Computed values

When a Ga atom (bonded to 4 O; 3.25 Å from the defect) at an O vacancy holding two H (charge 0; as two H on metals; the missing O was bonded to 2 Ga and 1 Zn; nearest metals Ga at 1.7 Å, Zn at 2.6 Å, Ga at 2.6 Å, Ga at 3.1 Å and Ga at 3.1 Å) in amorphous InGaZnO_x (In/Ga/Zn molar ratio 1/2/1) is calculated with LAK on r²SCAN geometries (remark: such values missed their lab check; a learned potential made the glass; includes a lasting rearrangement of the glass), the ⁷¹Ga C_Q is 10.8 MHz.

When a Ga atom (bonded to 4 O; 3.49 Å from the defect) at an O vacancy holding one H (charge +1; as H on metal; the missing O was bonded to 3 Ga; nearest metals Ga at 2.0 Å, Ga at 2.1 Å, Ga at 2.2 Å, In at 3.5 Å and In at 3.7 Å) in a-InGaO (In:Ga = 1:5) is calculated with LAK on r²SCAN geometries (remark: such values missed their lab check; a learned potential made the glass), the ⁷¹Ga C_Q is 21.9 MHz.

When a Ga atom (bonded to 4 O at 1.83 to 1.88 Å) (the higher in coupling of 2 such) in amorphous Ga2O3 (defect-free, quenched sample 5) is calculated with DFT-r2SCAN (remark: such values missed their lab check; a learned potential made the glass), the ⁷¹Ga C_Q is 11.8 MHz and the EFG asymmetry parameter η is 0.26.

We ran HSE06 on r²SCAN geometries on a Ga atom (bonded to 4 O at 1.80 to 1.92 Å) in a-GaZnO (Ga:Zn = 1:2) (non-defective cell, melt-quench realization 3) (remark: such values missed their lab check; a learned potential made the glass) and found that its ⁷¹Ga C_Q is 19.4 MHz.